First-principles data

A substitutional Cd impurity at the Ga site adjacent to an interstitial H atom in zinc-blende gallium phosphide [F-43m] (charge -1, spin 1/2, about C3v symmetry, nucleus: Ga with 4 P at 2.34 to 2.36 Å, 4.89 Å from the atom with the most spin, mean of 3 alike) was studied in PBEsol on HSE06 geometries (remark: this charge is never the stable one; the isotropic part lacks core polarization), where its isotropic hyperfine parameter a(⁶⁹Ga) equals 45.8 MHz and its axial hyperfine coupling constant b of ⁶⁹Ga (with A∥ = a + 2b) equals 0.78 MHz.

Within HSE06 ΔSCF on r2SCAN+rVV10 geometries, a surface O atom (bonded to 3 Zr, and to Ti of the adsorbate; 1.0 Å below the adsorbate-free surface's top heavy atom) beside the adsorbed product of the step O-H* + Ti(NMe2)4 → O-Ti(NMe2)3* + HNMe2 on monoclinic ZrO2(-111) hydroxylated to 4.5 bridged OH groups/nm² (θ = 0.75 nm⁻²) (remark: its lab check passed, but had no case like this; the product may have lower forms) is found to have an O 1s binding energy (referenced to the vacuum level of the adsorbate-free surface, calibrated to one measured line) of 534.53 eV and a ΔBE(O 1s) vs. the substrate peak of -0.10 eV.

the reaction AlH3(N(CH3)3)* → AlH3* + N(CH3)3* on Al-terminated Al3Ta(110) precovered with 17.9 Ta per nm² (lateral cell area: 1.4 nm²) was studied in harmonic transition-state theory on optB88-vdW//rev-vdW-DF2 (remark: the same calculation in rev-vdW-DF2 missed its lab check on clean surfaces' barriers; a bond is so stretched that an adsorbate may be little more than its pieces; an adsorbed state may be short-lived; it may split as it lands; may be too fast, as any rise to the separated fragments isn't counted; further bonds break past the saddle), where its lg(k_fwd/s⁻¹) at 200 °C equals 4.3, its lg(k_fwd/s⁻¹) at 300 °C equals 5.8 and its lg(k_fwd/s⁻¹) at 400 °C equals 6.9.

P on Si's site with added H near the interface of nitrided SiO2 on the polar faces of 4H-SiC (5.8 Å into the 4H-SiC from interface 1, the Si face, (0001), of 4H-SiC against nitrided SiO2) was studied in hybrid DFT (HSE06) (remark: one site in one model; shallow levels aren't counted; the passivant doesn't stay bonded at the defect), where its stable charge state q at E_F = E_V (4H-SiC) equals 2 e and its stable charge q for a Fermi energy at the 4H-SiC conduction-band edge equals 0.00 e.

H interstitial near the interfaces of HfO2 on SiO2 on Si(001) (d = 1.3 Å into a-SiO2 from interface #1, Si(001) (upper face)/SiO2, CN = 1 (to Si) for q = +1, CN = 1 (to Si) for q = -1) was studied in DFT (r2SCAN) (remark: one site in one model; one charge is only metastable; its rebonding leaves an atom further out short of a bond; the same calculation in HSE06 missed its lab check), where its (0/-1) charge transition level above the Si VBM equals -0.03 eV.

an added P atom in a-TaB2 (optimized from starting points in the largest free-volume pockets, avg. over sites) was studied in RPBE on r2SCAN geometries (remark: not checked against measurements; a learned potential made the glass), where its incorporation energy with respect to bulk P equals 1.17 eV.

Al-site Rh impurity at the 60° dislocation (b = 1/2⟨110⟩) in aluminum [Fm-3m] (1/2⟨110⟩(111) slip system, dislocation line along ⟨110⟩, one defect every 8.5 Å along the dislocation) was studied in RPBE on PBEsol geometries (remark: the same calculation in r2SCAN missed its lab check), where its defect–dislocation binding energy, positive for attraction equals 0.25 eV.

Within HSE06 ΔSCF on r2SCAN+rVV10 geometries, an N atom (bonded to 2 C and Zr, and to Al of the surface) of intact adsorbed ZrCp(NMe2)3 on amorphous Al2O3 with 7.2 OH per nm² (coverage 0.45 per nm²) (remark: its lab check passed, but had no case like this; one small patch, and a learned potential made the glass; the surface is metastable, as it has a lower form; at best metastable, as a reacted form is lower; a bond of the surface opens) is found to have a N 1s binding energy (referenced to the vacuum level of the adsorbate-free surface, calibrated to one measured line) of 403.68 eV.

Within RPBE//r2SCAN+rVV10, the ligand transfer Cl* + Hdmae → dmae* + HCl (dmae = 2-dimethylaminoethoxide), which hands dmae to a top Ni atom (originally bonded to 5 Cl) on NiCl2 (10-14) (A = 1.44 nm² per surface cell) (remark: not checked against measurements; the product has a lower form) is found to have a net reaction energy including product desorption, relative to the separated reactants of 0.46 eV and an energy change on desorption of the gaseous product of 0.01 eV.

Within DFT (r2SCAN), an O atom (bonded to 2 In and 2 Ga; 2.79 Å from the defect) at an O vacancy (charge 0; the missing O was bonded to 1 In and 2 Ga; nearest metals In at 1.6 Å, Ga at 1.8 Å, Ga at 2.1 Å, In at 2.9 Å and In at 3.6 Å) in amorphous InGaZnO_x (In/Ga/Zn molar ratio 2/3/1) (remark: such values missed their lab check; a learned potential made the glass) is found to have an oxygen-17 quadrupolar coupling C_Q of -3.54 MHz and a quadrupolar asymmetry of 0.69.

Within HSE06//r2SCAN+rVV10, a single Bi adatom on Si(100)-(2×1), with one H on each dimer atom (remark: the same calculation in r2SCAN+rVV10 missed its lab check on barriers) is found to have an adatom migration barrier for hopping in the most favourable direction of 1.904 eV.

A substitutional H impurity at the Sb site in ordered AlSb0.75As0.25 [P-43m] (alloy with an ordered atomic arrangement) was studied in hybrid DFT (HSE06), where its minimum H–Al interatomic distance in charge state +2 equals 1.89 Å, its Δr(H) from the lattice site, q = +2 equals 1.20 Å, its minimum H–Al interatomic distance in charge state 0 equals 1.85 Å, its Δr(H) from the lattice site, q = 0 equals 1.41 Å, its minimum H–Al interatomic distance in charge state -2 equals 1.75 Å and its Δr(H) from the lattice site, q = -2 equals 1.71 Å.